Calculated properties

Cu₂CoCrO₄ (space group C2/m), +2.4% biaxial strain in the (001) plane, other dimensions held | DFT (r2SCAN) (remark: doubtful: the run may have ended in a false, metastable or unconverged electronic or spin state) | magnetic moment: 0.25 μB per atom
BaLaZnIn3 (space group P3m1) | MACE-MPA-0 (machine-learned potential) | bulk modulus: 30 GPa